Computed values

Q: What does r²SCAN give for a (101)-oriented surface of W4Ta [No. 12]?
A: The surface energy is 3.69 J/m².

Task: estimate the r²SCAN+rVV10 result for Fm-3m Cu(110) on R-3m B6P(10-11) (remark: this method failed a lab check: work of separation).
Answer: work of separation 2.77 J/m²

Q: What does r²SCAN+rVV10 with HSE06 band edges give for Fm-3m KCl(100) on R-3m NaLuS2(10-14)?
A: The valence offset (film less substrate) is -2.09 eV and the conduction offset (film less substrate) is 1.26 eV.

Q: What does r²SCAN+rVV10 give for Fm-3m TiC (100)/P4/mmm MnGa (001)?
A: The work of separation is 2.93 J/m² and the shortest distance across is 2.03 Å.